DFT results

According to r2SCAN+D3(BJ), SiH3I (space group Pmn21) (at 1.5 GPa) has a minimum optical phonon frequency ω_min at the Γ point (imaginary modes negative) of 47.15 cm^-1.
According to hybrid DFT (HSE06), LuGaO3 (space group R32, No. 155) has an effective mass of electrons of 0.33 m_e.
At the LAK level, TaWS2Se2 (space group P3m1, No. 156) (biaxial ε∥ = +1%, (0001) plane) shows a near-Fermi-level density of states (DOS, window half-width ≈ 0.2 eV) of 0.411 states/eV per atom.
At the hybrid DFT (HSE06) level, CdSc2Ag (space group P4/mmm, No. 123) shows a near-Fermi-level density of states (DOS, window half-width ≈ 0.2 eV) of 0.524 states/eV per atom and an average Fermi velocity of 5.765 10⁵ m/s.